Computed values

Formula & Theory & Remark & Result \\
\hline
amorphous Si50Sr28Al22 oxynitride with 23% N & r2SCAN with HSE06's shift & a learned potential made the glass & computed Tauc gap 5.234 eV; refractive index at 633 nm 1.699 \\
amorphous Al$_{25.8}$Hf$_{10.2}$La$_{1.9}$O$_{62}$ & r2SCAN with HSE06's shift & a learned potential made the glass & computed Tauc gap 5.941 eV; refractive index at 633 nm 1.833 \\
amorphous Si75B25 oxynitride with 14% N & r2SCAN with HSE06's shift & a learned potential made the glass & computed Tauc gap 5.827 eV; refractive index at 633 nm 1.529 \\
amorphous Ta$_{13.4}$Zr$_{11.8}$Ti$_{5.9}$O$_{68.9}$ & r2SCAN with HSE06's shift & a learned potential made the glass & computed Tauc gap 4.427 eV; refractive index at 633 nm 2.214 \\
amorphous Si$_{30.9}$Al$_{7.5}$Zr$_{3.3}$O$_{15.1}$N$_{43.1}$ & r2SCAN with HSE06's shift & a learned potential made the glass & computed Tauc gap 3.776 eV; refractive index at 633 nm 1.988 \\
amorphous germanium-tellurium-selenium (49 at.% Ge, 28 at.% Te and 23 at.% Se) & r2SCAN with HSE06's shift & a learned potential made the glass; this method failed a lab check: Tauc gap, between like materials & computed Tauc gap 0.419 eV \\
amorphous Al51Si27Hf11Ta11 oxide & r2SCAN with HSE06's shift & a learned potential made the glass & computed Tauc gap 5.411 eV; refractive index at 633 nm 1.717 \\
amorphous Ta$_{22}$Te$_{7.7}$O$_{70.3}$ & r2SCAN with HSE06's shift & a learned potential made the glass & computed Tauc gap 4.346 eV; refractive index at 633 nm 2.118 \\
amorphous Ti$_{23.3}$Si$_{10}$O$_{66.7}$ & r2SCAN with HSE06's shift & a learned potential made the glass & computed Tauc gap 4.283 eV; refractive index at 633 nm 2.059 \\
amorphous Ta56Zr44 oxide & r2SCAN with HSE06's shift & a learned potential made the glass & computed Tauc gap 4.696 eV; refractive index at 633 nm 2.189 \\
amorphous Sb33Ge17Te50 & r2SCAN with HSE06's shift & a learned potential made the glass; this method failed a lab check: Tauc gap, between like materials & computed Tauc gap 0.475 eV \\
amorphous germanium-tellurium-selenium (14 at.% Ge, 11 at.% Te and 75 at.% Se) & r2SCAN with HSE06's shift & a learned potential made the glass; this method failed a lab check: Tauc gap, between like materials & computed Tauc gap 1.421 eV \\
amorphous arsenic-tellurium-sulfur (23 at.% As, 68 at.% Te and 9 at.% S) & r2SCAN with HSE06's shift & a learned potential made the glass; this method failed a lab check: Tauc gap, between like materials & computed Tauc gap 0.576 eV \\
amorphous B$_{26.2}$Li$_{11.1}$Y$_{7.1}$O$_{55.6}$ & r2SCAN with HSE06's shift & a learned potential made the glass & computed Tauc gap 6.775 eV; refractive index at 633 nm 1.659 \\
amorphous Si$_{34}$Al$_{3}$O$_{44.1}$N$_{18.9}$ & r2SCAN with HSE06's shift & a learned potential made the glass & computed Tauc gap 5.659 eV; refractive index at 633 nm 1.652 \\
amorphous Hf$_{23}$La$_{16}$O$_{43.3}$N$_{17.7}$ & r2SCAN with HSE06's shift & a learned potential made the glass & computed Tauc gap 3.623 eV; refractive index at 633 nm 2.267 \\
amorphous germanium-silicon-selenium (43 at.% Ge, 24 at.% Si and 33 at.% Se) & r2SCAN with HSE06's shift & a learned potential made the glass; this method failed a lab check: Tauc gap, between like materials & computed Tauc gap 0.820 eV \\
amorphous germanium-silicon-tellurium (29 at.% Ge, 28 at.% Si and 43 at.% Te) & r2SCAN with HSE06's shift & a learned potential made the glass; this method failed a lab check: Tauc gap, between like materials & computed Tauc gap 0.790 eV \\
amorphous germanium-selenium-sulfur (20 at.% Ge, 64 at.% Se and 16 at.% S) & r2SCAN with HSE06's shift & a learned potential made the glass; this method failed a lab check: Tauc gap, between like materials & computed Tauc gap 1.842 eV \\
amorphous Si91Mg9 oxynitride with 14% N & r2SCAN with HSE06's shift & a learned potential made the glass & computed Tauc gap 5.989 eV; refractive index at 633 nm 1.544 \\
amorphous antimony-tellurium (38 at.% Sb and 62 at.% Te) & r2SCAN with HSE06's shift & a learned potential made the glass; this method failed a lab check: Tauc gap, between like materials & computed Tauc gap 0.630 eV \\
amorphous germanium-antimony-sulfur (14 at.% Ge, 52 at.% Sb and 34 at.% S) & r2SCAN with HSE06's shift & a learned potential made the glass; this method failed a lab check: Tauc gap, between like materials & computed Tauc gap 0.291 eV \\
amorphous B$_{17}$Si$_{11.2}$Ge$_{8}$O$_{63.8}$ & r2SCAN with HSE06's shift & a learned potential made the glass & computed Tauc gap 6.241 eV; refractive index at 633 nm 1.488 \\
amorphous Hf46Al29Ta25 oxide & r2SCAN with HSE06's shift & a learned potential made the glass & computed Tauc gap 5.004 eV; refractive index at 633 nm 2.015 \\